DFT results

| crystal | symmetry | functional | E_f [eV atom⁻¹] |
|---|---|---|---|
| SnSb4 | R-3m | r²SCAN+rVV10 | 0.0 |
| HfGe4S6 | P-1 | r²SCAN+rVV10 | -0.6 |
| RbLiAlF5 | C2/c, #15 | r²SCAN+rVV10 | -3.6 |
| PN2H | P212121, #19 | r²SCAN+rVV10 | -0.5 |
| Pt3Te2 | C2/m, #12 | r²SCAN+D4 | -0.2 |
| Li4C4As | P21/m | r²SCAN | -0.3 |
| CaGe2S2 | P-3m1, #164 | r²SCAN+rVV10 | -1.0 |
| HfZr2N4 | Imma, #74 | r²SCAN | -1.8 |
| CsCuO(O2) | P21/c, #14 | r²SCAN+U | -0.8 |
| CuNb2AsS2 | P-3m1, #164 | r²SCAN | -0.7 |
| Bi2Te3·4H2O | Cm, #8 | optB86b-vdW | -0.8 |
| Tl2SnI6 | Fm-3m, #225 | r²SCAN | -0.5 |